gas-phase dissociation nPr → C2H4 + CH3, parent molecule: propyl radical
functional: CCSD(T)//ωB97X-D3(BJ)
remark: not checked against measurements
BDE at 0 K: 0.94 eV

the gas-phase dissociation Ru(CO)4(NCMe) → Ru(CO)4 + MeCN, NCMe: acetonitrile
functional: B2GP-PLYP-D3(BJ)//ωB97X-D3(BJ)
remark: not checked against measurements
BDE at 0 K: 0.93 eV

dissociation of gaseous Ru(PF3)3 into Ru(PF3)2 and PF3
functional: r²SCAN-D4//ωB97X-D3(BJ)
remark: not checked against measurements; a ground state's spin is unsure
BDE at 0 K: 1.81 eV

gas-phase dissociation Zr(OtBu)2 → Zr(OtBu) + OtBu
functional: ωB97M-V//ωB97X-D3(BJ)
remark: not checked against measurements; spin-contaminated
BDE at 0 K: 5.01 eV

gas-phase dissociation Hf(OMe)2 → Hf(OMe) + OCH3
functional: CCSD(T)//ωB97X-D3(BJ)
remark: not checked against measurements
BDE at 0 K: 5.27 eV

the gas-phase dissociation Ir(dmae)2 → Ir(dmae) + dmae, dmae: 2-dimethylaminoethoxo
functional: ωB97M-V//ωB97X-D3(BJ)
remark: not checked against measurements
BDE at 0 K: 5.82 eV

gas-phase dissociation BMe(NEtMe) → B(NEtMe) + CH3
functional: CCSD(T)//ωB97X-D3(BJ)
remark: not checked against measurements
BDE at 0 K: 2.81 eV

dissociation of gaseous BH3(PH3) into BH3 and PH3
functional: r²SCAN-D4//ωB97X-D3(BJ)
remark: not checked against measurements
BDE at 0 K: 1.13 eV

the gas-phase dissociation InOI → InO + I
functional: r²SCAN-D4//ωB97X-D3(BJ)
remark: not checked against measurements
BDE at 0 K: 2.31 eV

MoCl3Br → MoCl2Br + Cl (gas phase)
functional: ωB97M-V//ωB97X-D3(BJ)
remark: not checked against measurements
BDE at 0 K: 3.32 eV

gas-phase dissociation SiHMeCl2 → SiHMeCl + Cl
functional: ωB97M-V//ωB97X-D3(BJ)
remark: not checked against measurements
BDE at 0 K: 4.92 eV

Sn(SiCl3)Cl3 → Sn(SiCl3)Cl2 + Cl (gas phase)
functional: B2GP-PLYP-D3(BJ)//ωB97X-D3(BJ)
remark: not checked against measurements
BDE at 0 K: 3.58 eV

gas-phase dissociation Rh(C5Me5)(C2H4) → Rh(C5Me5) + C2H4
functional: ωB97M-V//ωB97X-D3(BJ)
remark: not checked against measurements
BDE at 0 K: 1.91 eV

dissociation of gaseous SiH(NH2) into SiH and NH2
functional: ωB97M-V//ωB97X-D3(BJ)
remark: not checked against measurements
BDE at 0 K: 4.58 eV

dissociation of gaseous InCl3(NH3) into InCl3 and NH3
functional: ωB97M-V//ωB97X-D3(BJ)
remark: not checked against measurements
BDE at 0 K: 1.23 eV

IF2 → IF + F (gas phase)
functional: PBE0-D3(BJ)//ωB97X-D3(BJ)
remark: not checked against measurements
BDE at 0 K: 2.14 eV